Simulation summary

crystal & space group & functional & result \\
\hline
Ga2AlPAs2 & I-4m2 & GGA-PBEsol & stiffness matrix element C13 54.23 GPa; stiffness matrix element C33 117.0 GPa; stiffness matrix element C44 56.33 GPa; isotropic Poisson ratio (VRH) 0.252; empirical-model Hv 6.735 GPa; polycrystalline longitudinal sound velocity 5.533 km s⁻¹ \\
InGaAl2O6 (indium gallium aluminum oxide) & R3 & GGA-PBE & stiffness matrix element C13 100.9 GPa; stiffness matrix element C33 316.5 GPa; stiffness matrix element C44 75.22 GPa; isotropic Poisson ratio (VRH) 0.293; polycrystalline longitudinal sound velocity 7.565 km s⁻¹; vt (polycrystal) 4.096 km s⁻¹ \\
KTlI2 (potassium thallium iodide) & P-3m1 & GGA-PBEsol & stiffness matrix element C13 12.04 GPa; stiffness matrix element C33 23.49 GPa; stiffness matrix element C44 10.97 GPa; isotropic Poisson ratio (VRH) 0.329; polycrystalline longitudinal sound velocity 2.132 km s⁻¹; vt (polycrystal) 1.075 km s⁻¹ \\
YSc2InN4 & P4mm & GGA-PBE & stiffness matrix element C13 110.4 GPa; stiffness matrix element C33 244.2 GPa; stiffness matrix element C44 122.7 GPa; isotropic Poisson ratio (VRH) 0.228; polycrystalline longitudinal sound velocity 7.450 km s⁻¹; vt (polycrystal) 4.420 km s⁻¹ \\
AlScInN3 (aluminum scandium indium nitride) & P3m1 & GGA-PBE & stiffness matrix element C13 87.54 GPa; stiffness matrix element C33 416.8 GPa; stiffness matrix element C44 101.7 GPa; isotropic Poisson ratio (VRH) 0.256; polycrystalline longitudinal sound velocity 7.812 km s⁻¹; vt (polycrystal) 4.475 km s⁻¹ \\
ordered Sn0.5Si0.5S2 & P-4m2 & r2SCAN+rVV10 & stiffness matrix element C13 13.02 GPa; stiffness matrix element C33 27.88 GPa; stiffness matrix element C44 12.21 GPa; isotropic Poisson ratio (VRH) 0.267 \\
Sc5AlN6 (scandium aluminum nitride) & P31m & GGA-PBE & stiffness matrix element C13 102.6 GPa; stiffness matrix element C33 247.6 GPa; stiffness matrix element C44 128.5 GPa; isotropic Poisson ratio (VRH) 0.312; polycrystalline longitudinal sound velocity 8.402 km s⁻¹; vt (polycrystal) 4.392 km s⁻¹ \\
TlInSSe & R3m & GGA-PBE & stiffness matrix element C13 27.94 GPa; stiffness matrix element C33 67.06 GPa; stiffness matrix element C44 21.70 GPa; isotropic Poisson ratio (VRH) 0.290; polycrystalline longitudinal sound velocity 3.257 km s⁻¹; vt (polycrystal) 1.772 km s⁻¹ \\